First-principles data

formula	symmetry	system	theory	polarization-dependent absorption edge shift [eV]	α at λ = 589 nm [per μm]	theoretical maximum solar cell efficiency for a film 500 nm thick [%]	IPA optical dielectric constant	νd
Li3TlNb8O22	P1	gap: own, wavelength: 589, thickness: 500	r2SCAN with independent particles and r2SCANh's gap	0.23	0.00	2.0	5.27	17.6